crystal & case & functional & minimum N-Nb distance between adsorbate N and surface Nb [Å] \\
\hline
Hf(NMe2)4 adsorbed on bare Nb(110) & coverage 0.81 per nm², intact & vdW-DF2 & 2.41 \\